| Compound | Space group | System | Functional | Remark | Result |
|---|---|---|---|---|---|
| Rh(C2H4)F5 adsorbed on the Al/Rh termination of RhAl(110) | - | - | rev-vdW-DF2 | this method missed its lab check; some starts fell apart, so it may be short-lived | formation energy ΔE_f with respect to solid rhodium and gaseous CH4, HF and H2 1.83 eV |
| a-InGaZnO (In:Ga:Zn = 1:1:2) | - | 12 non-hydroxyl O atoms (those within 4 Å of the defect) at interstitial H (charge +1; as a hydroxyl; nearest metals Ga at 2.4 Å, Zn at 2.6 Å, Zn at 2.8 Å, Ga at 2.8 Å and In at 3.0 Å) | r²SCAN | not checked against measurements; a learned potential made the glass; without the cell's charged background, about 0.2 eV higher per unit of positive charge | mean initial-state O 1s core-level shift (CLS) in binding energy vs. the same atoms without the defect 0.10 eV |
| a-InGaZnO (In:Ga:Zn = 4:1:1) | - | Zn atom (bonded to 5 O; to 4 O without the defect; 3.60 Å from the defect) at interstitial H (charge -1; as H on metal; nearest metals In at 1.7 Å, In at 2.1 Å, In at 3.1 Å, Ga at 3.2 Å and Ga at 3.4 Å) | LAK on r2SCAN geometries | such values missed their lab check; a learned potential made the glass; usually not the lowest form at this charge; the sign means little, as η is near 1 | ⁶⁷Zn quadrupole coupling C_Q (eQV_zz/h) 25.2 MHz |
| clean (0001) facet of α-Al2O3 | - | etch step (*Cl)2(*O)3AlCl → the surface without it + AlCl3(g) (AlCl3 leaving; once the site has reacted with 3 HCl), 1.37 nm^2 surface supercell | ωB97M-V//r2SCAN+rVV10 | not checked against measurements; the products lie above the transition state; the saddle covers only part of the step | activation barrier 2.44 eV; overall energy barrier, desorption included (largest energy rise from any state to any later state) 5.97 eV |
| a-InGaZnO4 obtained at a quenching rate of 3 K ps⁻¹ | - | O atom (bonded to 3 In; 2.77 Å from the defect) at an O vacancy holding one H (charge -1; as H on metal; the missing O was bonded to 2 In and 1 Ga; nearest metals Ga at 1.7 Å, In at 1.8 Å, In at 2.2 Å, Ga at 3.3 Å and Zn at 3.5 Å) | LAK on r2SCAN geometries | such values missed their lab check; a learned potential made the glass; it may ionize in a larger cell; metals trap two of the electrons, and in HSE06 such forms are almost never as stable as charge +1 | ¹⁷O quadrupolar coupling constant C_Q 4.30 MHz |
| TiCpCl3 adsorbed on Si-terminated TiSi(210) (axes b < c < a) | - | - | detailed balance with unit sticking on rev-vdW-DF2 | this method missed its lab check on binding energies | log10(k_des/s⁻¹) at 200 °C -3.1; log10(k_des/s⁻¹) at 300 °C 0.6; log10(k_des/s⁻¹) at 400 °C 3.1 |
| a-InGaZnO (In:Ga:Zn = 1:1:4) | - | O atom (of a hydroxyl; neighbours Zn at 2.01 Å (which has 4 O), In at 2.19 Å (6 O), Zn at 2.28 Å (5 O); H at 0.974 Å; 0.97 Å from the defect) at an O vacancy holding two H (charge +2; as one H on metal and a hydroxyl; the missing O was bonded to 2 Ga and 1 Zn; nearest metals Ga at 1.8 Å, Zn at 1.9 Å, Ga at 2.0 Å, Ga at 3.2 Å and Ga at 3.4 Å) | LAK ΔSCF on r2SCAN geometries | a learned potential made the glass; without the cell's charged background, about 0.2 eV higher per unit of positive charge | O 1s core-level binding energy shift relative to the O average in the defect-free film 0.99 eV |
| AlN(10-10) with one NH2 on each surface Al atom and one H on each surface N atom | - | Br atom (in AlBr2; bonded to Al; accepting 3 H bonds from N; one of 2 alike) of the adsorbed product of the step N-H* + AlBr3 → N-AlBr2* + HBr, at a coverage of 1.08/nm² | HSE06 ΔSCF on r2SCAN+rVV10 geometries | its lab check passed, but had no case like this; the product may have lower forms | Br 3d5/2 core ionization energy (relative to the vacuum level of the surface with no adsorbate, calibrated using one experimental peak) 73.23 eV |
| bare Ru(0001) surface | - | reaction [C4H7O]* + HfI4 → I* + [C4H7O]HfI3* at a full inhibitor layer of butanal (bound by butanal → C4H7O* + ½ H2; 3.8 per nm²), simulation cell cross-section 1.57 nm² | r2SCAN+rVV10 | not checked against measurements | E(adsorbed products) − E(separated reactants) -1.73 eV |
| a Ga vacancy with added 3 H near the interface of amorphous Al2O3 on amorphous InGa3Zn2O8 | - | 2.2 Å into the amorphous InGa3Zn2O8 from interface 1 | TASK | one site in one model; one charge is only metastable; includes a wider rearrangement of the stack; the same calculation in HSE06 missed its lab check | ε(+1/0) − E_VBM, a-InGa3Zn2O8 -1.35 eV |
| TiN(111) capped by 1 ML O in the next-layer N positions, with one in three O bearing H | - | reaction OH* + aniline → NHPh* + H2O, surface cell area 0.93 nm², p = 10 Pa | transition-state theory on rev-vdW-DF2//r2SCAN+rVV10 | this method missed its lab check on sticking probabilities | k_B T² d ln k/dT for the reaction from the adsorbed state at 250 °C 3.34 eV; log10 of the first-order rate constant for reaction of the adsorbed species, in s⁻¹, at 250 °C -19.9; decadic logarithm of the reverse reaction rate constant, k in s⁻¹, at 250 °C -6.4; base-10 logarithm of the reactive sticking coefficient, 250 °C -29.9 |
| a-InGaZnO (In:Ga:Zn = 2:1:1) | - | O atom (bonded to 1 In and 3 Zn at 1.94 to 2.18 Å), defect-free, melt-quenched sample 3 | LAK on r2SCAN geometries | such values missed their lab check; a learned potential made the glass | ¹⁷O quadrupolar coupling constant C_Q -1.73 MHz |
| Cl-terminated Si(001)-(2×1) | - | reaction GeH4(g) + Cl* → H* + GeH3Cl(g) (exchange with a surface group; the two bonds swap partners) at a surface Ge atom next to Ge, periodic surface cell, 2.36 nm² | rev-vdW-DF2//r2SCAN+rVV10 | not checked against measurements | adsorption energy of the reactant before it reacts (negative values mean binding) -0.13 eV; reaction energy ΔE, separated reactants → separated products 0.03 eV; energy change from separated reactants to products still adsorbed on the surface 0.10 eV; desorption energy of the gaseous product -0.07 eV |
| gaseous TaMe5 | - | name: pentamethyltantalum | CCSD(T)//ωB97X-D3(BJ) | not checked against measurements | VIE 8.99 eV; IE_ad (rearranged cation structure) 7.75 eV; electron affinity (vertical) 0.19 eV; electron affinity E(optimized neutral) − E(optimized anion) 0.52 eV; vertical detachment energy (VDE) of the anion 0.82 eV |
| the Σ21 (111) twist grain boundary in rock-salt MgO | - | - | PBEsol | not checked against measurements | work of separation 3.96 J/m2 |
| amorphous HfO2 with 6.7 OH/nm² | - | reaction EtOH → OEt* + H* (by O-H scission; EtOH = ethanol), surface cell area 1.19 nm², p = 10 Pa | transition-state theory on rev-vdW-DF2//r2SCAN+rVV10 | this method missed its lab check on sticking probabilities; one patch of a glass that a learned potential made; the product can fall back, so it assumes a further step that takes 1 s; with estimated vibrations | log10(r_net / s⁻¹) per site at 150 °C, competing reactions neglected -3.1; log10(r_net / s⁻¹) per site at 250 °C, competing reactions neglected -5.1; log10(r_net / s⁻¹) per site at 350 °C, competing reactions neglected -6.5; log10(r_net / s⁻¹) per site at 450 °C, competing reactions neglected -7.4 |
| In3AlAs4 | P-43m, No. 215 | Cl_As defect, ordered alloy | r2SCAN+rVV10 with HSE06 band edges | spin-orbit coupling matters here, and is left out | (2+/0) CTL above the VBM 0.86 eV; (2+/0) CTL below the CBM 0.18 eV |
| (110) surface of molybdenum with a 2×1 superstructure of oxygen in threefold hollows at half-monolayer coverage | - | C atom (in C2H5; bonded to 2 H and C, and to 2 Mo of the surface) of reacted ZnEt2 (split into C2H5Zn (on Mo) and C2H5 (on Mo)), at a coverage of 0.89/nm² | r2SCAN on r2SCAN+rVV10 geometries | other products may be lower | ground-state Bader charge of C -0.42 e; Bader atomic charge q(C) in the core-hole final state, hole charge counted -1.20 e; extra electrons in the adsorbate's Bader volumes with the core hole relative to the ground state (overestimate of charge transfer) 0.62 |
| aqueous conversion of [Bi(HO2)(OH)(H2O)3]⁺ (square pyramidal, singlet, ligand bound by 1 O, protonated at O) to [Bi(HO2)(OH)(H2O)4]⁺ (octahedral, singlet, ligand bound by 1 O, protonated at O) | - | balanced by liquid water; ligand, in any protonation state: peroxide | ωB97M-V/SMD//B3LYP-D4 with 12 explicit outer waters and a learned potential's vibrations | not checked against measurements; unsure by about 10 kJ/mol | ΔG° at 25 °C 8.0 kJ/mol |
| pristine Cu(111) | - | C atom (bonded to H and 2 C; one of 2 alike) of intact adsorbed thiophene, at a coverage of 1.14/nm² | r2SCAN ΔSCF on r2SCAN+rVV10 geometries | its lab check passed, but had no case like this | C 1s binding energy (referenced to the Fermi level, calibrated to one measured line) 284.68 eV |
| tantalum nitride | P-6m2, No. 187 | unsupported 0.43-nm-thick nanosheet with (0001) faces, made, 3 atomic layers, Ta-terminated on both sides, T = 300 K, transport along [11-20] | PBEsol + non-self-consistent spin-orbit coupling on rescaled r2SCAN geometries | not checked against measurements; functionals differ widely on its moments | Sharvin conductance per unit width with E_F shifted by -0.2 eV 10.4 G₀/nm; Sharvin conductance per unit width with E_F shifted by -0.1 eV 9.73 G₀/nm; Sharvin conductance per unit width with E_F shifted by +0.1 eV 6.58 G₀/nm; Sharvin conductance per unit width with E_F shifted by +0.2 eV 3.84 G₀/nm |
| anatase-phase TiO2 with 2 Y substituted for Ti and 1 O atom removed in a cell of 16 formula units | - | most stable configuration found, cell and ions fully relaxed, P1 symmetry, ideal anatase axes (a ≤ b), single-domain response at fixed strain, T = 0 K | r2SCAN+rVV10 with PBEsol's Born charges and ε∞ | this method missed its lab check; the anatase cell is probably only metastable; functionals disagree on whether it's polar; seems to include a switch that may be irreversible; the cell is polar, so this may be a frozen ferroelectric's response | large-signal ε_r (E ∥ a, ±1 MV/cm) 73.6; field-induced polarization along a at 1 MV/cm (stiffer sense) 4.23 μC/cm²; dielectric energy density under 1 MV/cm applied in the less polarizable sense along a 2.07 J/cm³; a-axis polarisation induced by a field of 1 MV/cm in the more polarisable sense 8.62 μC/cm²; energy-storage density W at E = 1 MV/cm (E ∥ a, softer sense) 2.29 J/cm³ |
| polar Pca2₁ phase of Hf0.5Zr0.5O2 with 6.25 cat.% Ce | - | (001)-oriented film at -1% biaxial strain, single Hf15Zr15Ce2O64 special quasirandom structure | r²SCAN | not checked against measurements | unit-cell edge length a 5.233 Å; unit-cell parameter b 5.028 Å; c-axis length 5.140 Å |
| the sixth intermediate in the aqueous cleavage of the Si-N bond of Si(NH2)2F-NHSiH3 (a cluster model of silicon nitride) by HF | - | 6 further explicit waters, etchant at 1 mol/L, associative path; at this point: adduct | ωB97M-V/SMD//B3LYP-D4 | - | WBI(Si–N_leaving) 0.42; central Si atomic charge (IAO) 1.83 e; net atomic charge of the leaving N from IAO population analysis -0.92 e; Si-O WBO (newly formed bond) 0.60 |